Calculated properties

[transition-state theory on HSE06-D3(BJ)//r2SCAN+rVV10] low-cristobalite SiO2(101) carrying 4.9 single (Q³) SiOH groups per 100 Å², reaction O-SiH2(NEt2)* + NH2 → O-SiH(NEt2)* + NH3 (hydrogen abstraction by a radical; following O-H* + SiH2(NEt2)2 → O-SiH2(NEt2)* + HNEt2; the grafted Si is bonded to one O of the surface), lateral cell size 1.63 nm² (remark: not checked against measurements; depends by tenths of an eV on whether the radical is hydrogen-bonded; depends on whether the radical takes a hydrogen bond): log10 surface reaction rate constant (s⁻¹, from the adsorbed state, 400 °C) = 11.4
[transition-state theory on RPBE//r2SCAN+rVV10] stepped H-covered Si(001)-(2×1) with SB steps of the nonrebonded type, reaction H* + H* → H2(g) (recombinative desorption) at two neighbouring atoms of a step's edge (Si-H and Si-H), lateral cell area of 4.73 nm² (remark: r2SCAN+rVV10 missed its lab check on barriers; a spin crossing wasn't calculated): log10[k(400 °C)/s⁻¹] = -2.8, log10[k(600 °C)/s⁻¹] = 1.1, log10[k(800 °C)/s⁻¹] = 3.5, log10[k(1000 °C)/s⁻¹] = 5.2
[transition-state theory on rev-vdW-DF2//r2SCAN+rVV10] otherwise clean Ge(001)-2×1, reaction BCl2* → BCl* + Cl* (decomposition of an adsorbed fragment; the group's Cl moves to a surface Ge atom that is two bonds from its site, and its B atom bonds to a surface Ge atom that is two bonds from its site) at the two atoms of one dimer (Ge-BCl2 and Ge-Cl), 2.56 nm² cell (remark: r2SCAN+rVV10 missed its lab check on barriers): log10[k(300 °C)/s⁻¹] = 2.5, log10[k(400 °C)/s⁻¹] = 4.0, log10[k(500 °C)/s⁻¹] = 5.2
[transition-state theory on HSE06-D3(BJ)//r2SCAN+rVV10] hydrogen-passivated silicon (110) surface outside the reaction site, reaction Cl* + H* → HCl(g) (recombinative desorption) at two bonded surface atoms (Si-Cl and Ge-H), lateral cell area of 1.25 nm² (remark: r2SCAN+rVV10 missed its lab check on barriers; the products lie above the transition state): log10[k(400 °C)/s⁻¹] = -4.3, log10[k(600 °C)/s⁻¹] = -0.2, log10[k(800 °C)/s⁻¹] = 2.4, log10[k(1000 °C)/s⁻¹] = 4.1
[transition-state theory on r2SCAN+rVV10] H-terminated Si(001)-(2×1) apart from the reaction site, with one subsurface C atom directly below the reaction site, reaction Si2H6(g) → SiH3* + SiH3* (dissociative adsorption) at the two atoms of one dimer (bare Si and bare Si), lateral cell area of 2.36 nm² (remark: this method missed its lab check on barriers; a lower path may exist): log10 k_ads→TS (k in s⁻¹) at 800 °C = 10.4, log10 k_ads→TS (k in s⁻¹) at 1000 °C = 10.7
[transition-state theory on rev-vdW-DF2//r2SCAN+rVV10] bare Si(001)-2×1 surface with one P atom buried just below the reaction site, reaction SiH3CH3(g) → SiH2CH3* + H* (dissociative adsorption) at the two atoms of one dimer (bare Si and bare Si), lateral cell area of 2.36 nm² (remark: r2SCAN+rVV10 missed its lab check on barriers): log10 k_ads→TS (k in s⁻¹) at 800 °C = 10.5, log10 k_ads→TS (k in s⁻¹) at 1000 °C = 10.8
[transition-state theory on HSE06-D3(BJ)//r2SCAN+rVV10] adsorbate-free β-Ga2O3(010), ligand transfer O* + MoF6 → O-MoF5* + F*, which hands F to a top Ga atom (originally bonded to 3 O), A = 1.37 nm² per surface cell (remark: not checked against measurements; a surface atom is also pulled from its site; the surface is metastable, as it has a lower form): log10 k_ads→TS (s⁻¹) at 150 °C, adsorbed state as reactant = 3.5, log10 k_ads→TS (s⁻¹) at 250 °C, adsorbed state as reactant = 5.2, log10 k_ads→TS (s⁻¹) at 350 °C, adsorbed state as reactant = 6.4
[transition-state theory on r2SCAN+rVV10] pristine amorphous HfO2 surface, ligand transfer O* + SO2Cl2 → O-SO2Cl* + Cl*, which hands Cl to a top Hf atom (originally bonded to 5 O), A = 1.19 nm² per surface cell (remark: not checked against measurements; one patch of a glass that a learned potential made): log10 k_ads→TS (s⁻¹) at 150 °C, adsorbed state as reactant = 7.7, log10 k_ads→TS (s⁻¹) at 250 °C, adsorbed state as reactant = 8.5, log10 k_ads→TS (s⁻¹) at 350 °C, adsorbed state as reactant = 9.1